DFT results

r2SCAN gives a (11$\bar{2}$0) slab of Y$_{2}$CuAl$_{3}$ (P3m1, no. 156) (6.6 Å thin film) a mean nearest-neighbor separation of 2.720 angstrom, a vertical distance between the film's topmost and bottommost nuclei of 4.768 angstrom and a minimum atomic pair distance r$_{min}$ of 2.448 angstrom.
PBEsol predicts that the (110) surface of MgMnAu2 (P4/mmm) (9.1 Å film) has a mean nearest-neighbor separation of 2.720 angstrom, a vertical distance between the film's topmost and bottommost nuclei of 7.006 angstrom and a minimum atomic pair distance r$_{min}$ of 2.673 angstrom.
r2SCAN gives the (100) surface of ZrNbGa (I4/mmm) (9.6 Å film) a mean nearest-neighbor separation of 2.738 angstrom, a vertical distance between the film's topmost and bottommost nuclei of 7.715 angstrom and a minimum atomic pair distance r$_{min}$ of 2.684 angstrom.
r2SCAN predicts that a (10$\bar{1}$0) slab of MoBiF$_{6}$ (R$\bar{3}$, no. 148) (4.9 Å thin film) has a mean nearest-neighbor separation of 2.067 angstrom, a vertical distance between the film's topmost and bottommost nuclei of 4.175 angstrom and a minimum atomic pair distance r$_{min}$ of 2.010 angstrom.
r2SCAN+D3(BJ) predicts that a two-dimensional (2D) nanosheet of TiSnSe$_{2}$Te$_{2}$ (P2/m, no. 10) (1L) has a mean nearest-neighbor separation of 2.688 angstrom, a thickness between the outermost atoms of 3.640 angstrom, a lattice parameter a of 3.733 angstrom and a lattice parameter b of 6.829 angstrom.
HSE06+D3 predicts that a two-dimensional (2D) nanosheet of AsNbO$_{4}$ (P$\bar{1}$, no. 2) (2 ML) has a mean nearest-neighbor separation of 1.809 angstrom, a thickness between the outermost atoms of 10.78 angstrom and a mean interlayer distance of 6.653 angstrom.
PBEsol gives the (10-11) surface of Ta6NbCo6 (R-3m) (4.2 Å film) a mean nearest-neighbor separation of 2.440 angstrom, a vertical distance between the film's topmost and bottommost nuclei of 3.435 angstrom and a minimum atomic pair distance r$_{min}$ of 2.361 angstrom.
PBEsol gives a (010) slab of CrCo$_{5}$ (Amm2, no. 38) (7.4 Å thin film) (remark: doubtful) a mean nearest-neighbor separation of 2.382 angstrom, a vertical distance between the film's topmost and bottommost nuclei of 6.312 angstrom and a minimum atomic pair distance r$_{min}$ of 2.339 angstrom.